DFT results

1. Ge on Hf's site near the interface of monoclinic HfO2(001) on amorphous SiO2, 0.5 Å into monoclinic HfO$_2$ from interface 2, site bonded to 7 O: HISS (remark: one site in one model; shallow levels aren't counted) thermodynamically stable charge state at E$_F$ = E$_{VBM}$ of monoclinic HfO$_2$ 2 e, stable charge state at E$_F$ = E$_{CBM}$ of monoclinic HfO$_2$ -2 e